| Compound | Functional | Remark | Result |
|---|---|---|---|
| tetragonal ZnSiAs2 (100)/tetragonal ZnSnP2 (100) interface, fit 3 | HSE | not checked against measurements | valence-band offset (film minus the substrate) 0.16 eV; conduction-band offset (film minus the substrate) 0.14 eV |
| Pm-3m Ni3Si(111) on Im-3m K(111) | r2SCAN+rVV10 | - | work of separation per unit area 1.29 J/m2; shortest distance across the interface 2.88 Å; ΔΦ (film relative to the substrate) 2.91 eV |
| mullite-type Bi2Al4O9 (100)/tetragonal CdSnP2 (110) interface | r2SCAN+rVV10 with HSE06 band edges | - | valence-band offset (film minus the substrate) -1.53 eV; conduction-band offset (film minus the substrate) 1.13 eV |
| Ti (0001) on a Sr-terminated SrHfO3 (010) substrate | r2SCAN+rVV10 with HSE06 band edges | - | electron Schottky barrier 1.15 eV |
| cubic CdTe (110)/rhombohedral RbIO3 (11-20) interface | r2SCAN+rVV10 | - | work of separation per unit area 0.48 J/m2; shortest distance across the interface 2.42 Å; interfacial dipole 1.13 eV |
| rhombohedral Zr3O (10-11)/cubic NaCl (100) interface | r2SCAN+rVV10 | - | shortest distance across the interface 2.50 Å; interfacial dipole 1.19 eV |
| a-Nd0.7Al0.3O1.5 on top of 4H-SiC | r2SCAN with hybrid band edges | a learned potential made the glass; this method failed a lab check: barrier for electrons; 4f levels left out | conduction-band offset (insulator minus the semiconductor) 0.657 eV |
| a-Sc0.8Si0.2O0.97N0.42 on top of GaN | dielectric-dependent PBE0 | a learned potential made the glass | computed dielectric film band gap (E_g) 4.718 eV |
| tetragonal AgAlSe2 (110)/trigonal ZrSe2 (0001) interface | r2SCAN+rVV10 with HSE06 band edges | - | valence-band offset (film minus the substrate) -0.44 eV; conduction-band offset (film minus the substrate) 1.02 eV |
| Pd5B2/GaN (10-10) Schottky junction | r²SCAN | - | specific interfacial energy 1.37 J/m2 |
| crystalline NbTaN2 on a-HfO2, interfacial oxygen 4.5 nm⁻² | r²SCAN | a learned potential made the glass | vacuum work function of the separated metal slab 6.368 eV |
| fcc Rh (111)/tetragonal Nb5Ge3 (110) interface | r2SCAN+rVV10 | - | work of separation per unit area 4.87 J/m2; shortest distance across the interface 2.40 Å; ΔΦ (film relative to the substrate) 1.34 eV |
| largely disordered PtSc on a-Al2O3, interfacial oxygen 2 nm⁻² | r²SCAN | a learned potential made the glass; this method failed its lab check | gate electrode EWF 3.534 eV |
| cubic GaSb (110)/tetragonal InGaAs2 (100) [zincblende (110)] interface, fit 3 | r2SCAN+rVV10 | this method missed its lab check | valence-band offset (film minus the substrate) 0.56 eV; conduction-band offset (film minus the substrate) 0.62 eV |
| crystalline Ti3ZrC4 on a-ZrO2 | r²SCAN | a learned potential made the glass; this method failed its lab check | gate electrode EWF 4.554 eV |
| ferroelectric orthorhombic ZrO2 (100)/fcc Cu (100) interface | r2SCAN+rVV10 | this method missed its lab check | optical dielectric constant of the film along the surface normal 4.90 |
| monoclinic Bi2O3 (10-1)/cubic Si (100) interface | r2SCAN+rVV10 with HSE06 band edges | - | valence-band offset (film minus the substrate) -1.55 eV |
| Nb (110)–monolayer α-In2Se3 (octahedral In down) interface | r2SCAN+rVV10 | the sheet didn't stay whole | energy per unit area to separate the interface into unrelaxed slabs 5.863 J/m2; interlayer spacing at the contact 1.929 Å; contact work function 4.699 eV; change in vacuum level upon adsorption of the 2D material 0.040 eV |
| Y(0001) on Ti-ended Ti5Si3(10−11) (Mn5Si3 structure) | r2SCAN+rVV10 | - | interface separation energy 2.93 J/m2; adhesion work (no more than twice the surface energy of the metal) 2.42 J/m2; Young's contact angle 0 deg; metal–substrate distance 1.90 Å |
| trigonal GeO2 (10-10)/monolayer WSe2 interface | r2SCAN+rVV10 | this method missed its lab check | film-normal component of the film material's bulk static dielectric tensor 6.02; electronic contribution to the film material's bulk dielectric constant along the normal 2.99 |
| F-43m SiC(110) on I4/m Ga2Te5(100) | r2SCAN+rVV10 | - | work of separation per unit area 1.03 J/m2; shortest distance across the interface 2.04 Å; interfacial dipole 0.03 eV |
| hexagonal Zr5Ge3 (10-10)/chalcopyrite MgGeP2 (001) interface | r2SCAN+rVV10 | - | shortest distance across the interface 2.26 Å; interfacial dipole -0.78 eV |
| largely disordered Al3Ni on amorphous HfO2 with 4.5 O/nm² between them | r2SCAN with HSE06 band edges | a learned potential made the glass; doubtful | hole Schottky barrier 4.516 eV |
| a-Al0.5Ta0.5O1.71N0.19 on top of monolayer MoSe2 | r²SCAN | a learned potential made the glass; this method failed its lab check | volumetric mass density of the gate dielectric 5.734 g/cc; high-frequency dielectric constant of the insulator 3.684 |